First-principles data

1. ScGe2SbSe5 [P3m1]: GGA-PBE (remark: doubtful) average electron effective mass 0.58 mₑ
2. TaAgNaSbO6 [R3]: GGA-PBE energy of mixing ΔE_mix (reference states: Ag2TaSbO6 and Na2TaSbO6, both in space group R-3) 0.686 meV atom⁻¹
3. wurtzite GaP [P63mc]: GGA-PBE (remark: doubtful) mean clamped-ion dielectric constant 10.33, directionally averaged long-wavelength refractive index 3.215; vs measured: GaP (F-43m): electronic permittivity 9.08, refractive index 3.31 (typical value)
4. ordered Sn0.5Ge0.5S [Cm], (010) slab, 7.8 Å film: HSE06@PBE calculated min. direct gap 1.426 eV
5. ordered Mg0.5Zn0.5O [R-3m], (11-20) slab, 9.0 Å film: WC (remark: doubtful: it includes the strain energy of another functional's geometry) surface formation energy 1.9 J m⁻²
6. Ga4InPSb4 [Cm], (010) slab, 4.3 Å film: GGA-PBEsol E_vac − E_CBM 3.9 eV
7. Ge [P-3m1]: GGA-PBEsol length of lattice vector a 4.017 Å, unit-cell edge length c 6.603 Å
8. ordered GeS0.5Se0.5 [Pmn2_1], point defect Li_Ge (next to 3 S), 25% Li: rev-vdW-DF2 average distance from the dopant site to its 3 nearest neighbors 2.665 Å, volume change per atom -8.777 %
9. Mg5CdTe6 [C2]: GGA-PBE calculated widest band gap in the vicinity of the Fermi level 0.420 eV, calculated HOMO-LUMO gap 0.420 eV
10. CuNiCo [I4mm], (100) slab, 3.7 Å film: r²SCAN density of states within about 0.2 eV of the Fermi energy 0.993 states/eV per atom, spin polarization around the Fermi energy -67.67 %, max. atomic spin moment ms 2.035 μB
11. Mg6CdZnO8 [P4/mmm], neutral Zn-on-Mg antisite (site 2 of 3), 32-atom cell: HSE06@PBE calculated widest band gap in the vicinity of the Fermi level 2.611 eV, calculated HOMO-LUMO gap 2.611 eV
12. HfAsI [P3m1], neutral point defect Hf_i, under -1% of biaxial strain in the (0001) plane (on the ordered crystal's own axes), 27-atom cell: HSE (remark: doubtful) net spin magnetic moment per cell 2 μB
13. 2H-aluminum nitride, (10-10) slab, 10.8 Å film: RPBE (remark: doubtful: it includes the strain energy of another functional's geometry) surface formation energy 2.0 J m⁻²
14. antimony trisulfide [Pnma], two-dimensional crystal, 1 layer: MACE-MPA-0+D3(BJ) (machine-learned potential) cleavage energy Ecl 0.5 J m⁻²
15. Si2CGe [P3m1], (11-20) slab, 3.4 Å film: GGA-PBEsol surface formation energy 0.5 J m⁻²
16. monoclinic GaAlO3 [C2/m], (001) surface, 16.5 Å film: HSE06@PBE E_vac − E_CBM 4.7 eV
17. NiFeB [Fmmm], (110) slab, 7.1 Å film: GGA-PBEsol surface formation energy 2.8 J m⁻²
18. Mg4P2Se [P4/mmm], neutral P-on-Se antisite, 28-atom cell, from the pure elements: GGA-PBE ΔEf 1.7 eV
19. Al2NP [R3m]: GGA-PBEsol volume per atom 15 Å3/atom
20. AlRu2Nb [P4/mmm], neutral point defect V_Al, 32-atom cell, from the pure elements: MACE-MPA-0 (machine-learned potential) ΔEf 3.4 eV
21. GeSb2Se4 [R-3m], (11-20) surface, 9.7 Å film: r²SCAN density of states within about 0.2 eV of the Fermi energy 0.267 states/eV per atom
22. ordered InP0.5Sb0.5 [R3m], (11-20) slab, 4.4 Å film: GGA-PBEsol calculated min. direct gap 1.602 eV
23. tantalum disilicide [P3_112], neutral point defect V_Ta, 27-atom cell, Ta-rich: GGA-PBEsol ΔEf 3.6 eV
24. TiSi [Cmmm], (010) surface, 12.5 Å film: revPBE density of states within about 0.2 eV of the Fermi energy 0.679 states/eV per atom